| formula | symmetry | theory | remark | enthalpy of formation [eV per atom] |
|---|---|---|---|---|
| Co3NiGe2 | Pm | SCAN | doubtful: it includes the strain energy of another functional's geometry | -0.2 |